DFT results

zincblende BN, Zn(i) diffusion, neutral
functional: CCSD(T) embedded in RPA+
remark: At the highest saddle the closed shell isn't the lowest electronic state; A doubles amplitude reaches 0.17, so one determinant may be a poor start; this method missed its lab check
E_mig for diffusion in three dimensions: 4.34 eV

bulk 2H-MoS2, Fe(i) diffusion, +1 charge state, unpaired electrons: 3
functional: RPA+ on HSE06's orbitals
remark: The program warned of gap_may_close; this method missed its lab check
migration barrier in the (0 0 1) plane: 0.35 eV

WS2, Co migration by the interstitial mechanism, bulk 2H, charge +1, unpaired electrons: 2
functional: CCSD(T) embedded in RPA+
remark: In earlier runs, with structures that HSE06 relaxed itself, its barrier was 0.54 eV, so r2SCAN's may not suit this or the later methods; The program warned of gap_may_close; The program warned of embedding_open_shell_cut and gap_may_close; this method missed its lab check
migration barrier in the (0 0 1) plane: 0.57 eV

GaP, Si(i) diffusion, neutral
functional: DFT-r2SCAN
E_mig for diffusion in three dimensions: 0.90 eV

SiO2, Cr migration by the interstitial mechanism, α-quartz, charge +2, unpaired electrons: 4
functional: RPA+ on HSE06's orbitals
remark: this method missed its lab check
Em along [0 0 1]: 0.45 eV

fluorite-type CoSi2 (Fm-3m, No. 225), vacancy-assisted diffusion of substitutional zinc on cobalt sites
functional: DFT-r2SCAN
barrier to long-range migration in three dimensions: 3.03 eV
highest TS energy among impurity hops: 2.23 eV

SiC, Cl migration by the interstitial mechanism, 3C, charge +1
functional: CCSD(T) embedded in RPA+
remark: The region's orbitals weren't clearly set apart from the rest in both structures, so the two regions may not be alike; this method missed its lab check
E_mig for diffusion in three dimensions: 1.75 eV

CdTe (F-43m), Fe migration by the interstitial mechanism, zinc-blende, charge +2, unpaired electrons: 4
functional: DFT-r2SCAN
remark: The search reached its limit of time before it had tried every likely hop, so a lower path is likelier than usual
barrier to long-range migration in three dimensions: 0.59 eV

BaLa2O4 (Pnma, No. 62), V(O) migration, ion charge: -2, path: the easiest
functional: r2SCAN on a learned potential's paths
migration energy: 0.41 eV

α-AgGaO2 (R-3m), Ag migration by the interstitial mechanism, charge: 1, path: the easiest
functional: HSE06 on a learned potential's paths
migration energy: 0.06 eV

AlN, H(i) diffusion, +1 charge state
functional: DFT-r2SCAN
migration barrier in the (0 0 1) plane: 0.89 eV
three-dimensional diffusion barrier (upper limit): 0.95 eV

perovskite YGaO3 (Pnma), O migration by the vacancy mechanism, charge: -2, path: the easiest
functional: HSE06 on a learned potential's paths
migration energy: 0.57 eV

bixbyite Y2O3, As(i) diffusion, -1 charge state
functional: DFT-HSE06
remark: this method missed its lab check
E_mig for diffusion in three dimensions: 1.21 eV

Ba2WO3F4 (Cc, No. 9), V(F) migration, ion charge: -1, path: the easiest
functional: r2SCAN on a learned potential's paths
migration energy: 0.39 eV

MgO, Hf(i) diffusion, +4 charge state
functional: DFT-HSE06
remark: 1 of the search's elastic bands or relaxations gave no result, which could hide a lower path; r2SCAN's barrier changed by +1.18 eV from the smaller supercell to the larger, so it may not be converged in the cell's size; In r2SCAN another form that isn't compact lies up to 0.4 eV below the one that the barrier counts from
barrier to long-range migration in three dimensions: 3.92 eV

InGaAs2, Se migration by the vacancy mechanism, ordered zinc-blende, on As's site, paired with a vacancy of As, charge +2
functional: RPA+ on r2SCAN's orbitals
remark: The guest and the vacancy have formal charges of one sign, so they may repel, and be kept together only by the definition; this method missed its lab check
migration barrier in the (0 0 1) plane: 2.48 eV

WRu7 (P-6m2, No. 187), V(Ru) migration, path: the easiest
functional: r2SCAN on a learned potential's paths
migration energy: 2.17 eV

bixbyite In2O3, Si(i) diffusion, +4 charge state
functional: RPA+ on HSE06's orbitals
remark: this method missed its lab check
E_mig for diffusion in three dimensions: 2.41 eV

ZnSe, vacancy-assisted diffusion of substitutional lithium on zinc sites, -3 charge state
functional: DFT-r2SCAN
remark: The guest and the vacancy have formal charges of one sign, so they may repel, and be kept together only by the definition
barrier to long-range migration in three dimensions: 1.19 eV
highest TS energy among impurity hops: 0.49 eV

ZrO2, Y migration by the vacancy mechanism, monoclinic, on Zr's site, paired with a vacancy of Zr, charge -5
functional: DFT-r2SCAN
remark: The guest and the vacancy have formal charges of one sign, so they may repel, and be kept together only by the definition; this method missed its lab check
Em along [0 0 1]: 2.37 eV

ordered ferroelectric Hf0.5Zr0.5O2, Cu(i) diffusion, +2 charge state, unpaired electrons: 1
functional: CCSD(T) embedded in RPA+
remark: this method missed its lab check
Em along [1 0 0]: 2.00 eV

rhombohedral LiTaO3 (R3c, No. 161), vacancy-assisted diffusion of substitutional sulfur on oxygen sites, +2 charge state
functional: DFT-HSE06
remark: The lowest form's or the saddle's largest moves, in the smaller cell and then in HSE06, add up to over 0.8 Å, so HSE06's value is less sure
migration barrier in the (0 0 1) plane: 1.67 eV

rutile SnO2 (P4_2/mnm, No. 136), Mg(i) diffusion, +2 charge state
functional: DFT-HSE06
Em along [0 0 1]: 0.28 eV

HfO2 (P21/c), As migration by the interstitial mechanism, monoclinic, charge +3
functional: DFT-HSE06
Em along [1 0 1]: 3.38 eV